Task: estimate the PBE+D3(BJ) result for selenium-site arsenic in NbMoS$_3$Se (P3m1, No. 156) (1 in every 4 substituted).
Answer: ΔE$_{sub}$ 1.52 eV

Task: estimate the PBEsol result for zinc-site gold in CdZnS$_2$ (R3m, No. 160) (1 in every 7 substituted).
Answer: ΔE$_{sub}$ 2.54 eV

Task: estimate the PBEsol+D3 result for cadmium-site indium in zinc-blende CdO (1 in every 16 substituted) (remark: doubtful: it includes the strain energy of another functional's geometry).
Answer: ΔE$_{sub}$ -1.66 eV

Q: What does PET-OMat-S (machine-learned potential) give for silicon-site zinc in Y$_2$AlSi$_2$ (C2/m, No. 12) (1 in every 14 substituted)?
A: The ΔE$_{sub}$ is 0.79 eV.